{"compound": "Mg6Te5Se", "space_group": "C2/m, No. 12", "system": "[001]–[010] shear strain: +1.2%", "method": "r2SCAN-L", "remark": "doubtful", "m_h* (harmonic average over directions) [m₀]": 0.407}
{"compound": "Hf2Zr2S7Se", "space_group": "P3m1, No. 156", "system": "uniaxially strained by +2% along [0001]", "method": "r²SCAN", "m_h* (harmonic average over directions) [m₀]": 0.327}
{"compound": "InAl4Sb2As3", "space_group": "I-4m2, No. 119", "method": "r²SCAN", "m_h* (harmonic average over directions) [m₀]": 0.203, "modulus of rigidity (Hill average) [GPa]": 36.01, "isotropic Young's modulus in the Voigt–Reuss–Hill (VRH) scheme [GPa]": 90.73, "elastic modulus C11 [GPa]": 118.1, "elastic modulus C12 [GPa]": 24.43}
{"compound": "LaScAl2O6", "space_group": "P4/mmm, No. 123", "system": "at a pressure of 6 GPa", "method": "r2SCAN+rVV10", "m_h* (harmonic average over directions) [m₀]": 0.842}
{"compound": "AgGa3AsPSe2", "space_group": "P1", "method": "PBEsol", "remark": "doubtful: the gap is so narrow that the bands may be inverted", "m_h* (harmonic average over directions) [m₀]": 0.087}
{"compound": "wurtz-kesterite Ag2ZnSiS4", "system": "at a pressure of 3 GPa", "method": "PBEsol+D3", "m_h* (harmonic average over directions) [m₀]": 0.845}
{"compound": "AgAuAl2S4", "space_group": "P2221, No. 17", "system": "lattice parameters set to AgAuGa2S4 values", "method": "r²SCAN", "remark": "doubtful", "m_h* (harmonic average over directions) [m₀]": 1.462}
{"compound": "Ba3SrFe2O9", "space_group": "P-3m1, No. 164", "method": "r²SCAN", "remark": "doubtful", "m_h* (harmonic average over directions) [m₀]": 2.042}